Within PBEsol, Cs2KZrOH5 (I4mm) (+0.5% strain applied along the [100] axis) is found to have a lowest optical phonon frequency at Γ (imaginary shown as negative) of -105.3 1/cm, a mean clamped-ion dielectric constant of 3.332 and a direction-averaged n(0) of 1.825.
Within PET-OMAD-S+D3(BJ) (machine-learned potential), C2ClNO (P-1) (at 3 GPa) is found to have a lowest optical phonon frequency at Γ (imaginary shown as negative) of 92.83 1/cm.
Within PET-OMAD-S+D3(BJ) (machine-learned potential), Al5N2PAs2 (R3m) is found to have a lowest optical phonon frequency at Γ (imaginary shown as negative) of -28.05 1/cm.
Within PBEsol, Sc2BaSnO6 (R3) is found to have a lowest optical phonon frequency at Γ (imaginary shown as negative) of 102.3 1/cm, a mean clamped-ion dielectric constant of 4.705, a direction-averaged n(0) of 2.169 and a refractive index difference ne − no of -0.077.